{"formula": "amorphous Al2Si2O7 on GaN", "xc": "r²SCAN", "remark": "a learned potential made the glass", "gate dielectric density [g/cm^3]": 2.38, "insulator's high-frequency relative permittivity ε_∞": 2.26}
{"formula": "amorphous La0.8Zr0.2O1.6 on GaN", "xc": "r²SCAN", "remark": "a learned potential made the glass", "gate dielectric density [g/cm^3]": 6.03, "insulator's high-frequency relative permittivity ε_∞": 4.28}